| Formula | Space group | Theory | Hill shear modulus [GPa] | Polycrystalline Young's modulus (Hill) [GPa] | Elastic tensor component C11 [GPa] | Elastic tensor component C12 [GPa] | Elastic tensor component C13 [GPa] | Elastic tensor component C33 [GPa] |
|---|---|---|---|---|---|---|---|---|
| hexagonal Ag2 Ba1 Sn3 | P6/mmm | MACE-MPA-0 (machine-learned potential) | 13.42 | 36.12 | 57.17 | 27.32 | 28.46 | 72.01 |
| InGa3AlSb5 | R3m | PET-OMAD-S (machine-learned potential) | 24.64 | 62.85 | 84.01 | 30.04 | 24.83 | 92.77 |
| tetragonal Cu1 Ir1 Ni1 | I4mm | SevenNet-0 (machine-learned potential) | 71.30 | 196.2 | 409.4 | 175.5 | 228.0 | 305.2 |
| tetragonal Al1 Ga1 N4 Sc2 | P4/mmm | PET-OMat-S+D3(BJ) (machine-learned potential) | 155.1 | 373.2 | 453.8 | 70.25 | 118.7 | 363.6 |